Simulation summary

| Formula | System | Functional | Remark | Dissociation constant (pKa, 25 °C) |
|---|---|---|---|---|
| conversion of [Sr(C6H6O7)(H2O)6] to [Sr(C6H5O7)(H2O)5]⁻ in water by H⁺ dissociation coupled with H2O elimination | ligand, in any protonation state: citrate | r2SCAN-D4/SMD//B3LYP-D4 with 12 explicit outer waters | the same calculation in ωB97M-V/SMD missed its lab check; the method's mean absolute error on like measurements is 2.6 log units | 1.3 |
| aqueous protolytic equilibrium [Cr(C3H3O4)(H2O)4]²⁺ ⇄ [Cr(C3H2O4)(H2O)4]⁺ + H⁺ | ligand, in any protonation state: malonate | r2SCAN-D4/SMD//B3LYP-D4 with 12 explicit outer waters | the same calculation in ωB97M-V/SMD missed its lab check; the method's mean absolute error on like measurements is 2.6 log units | -2.6 |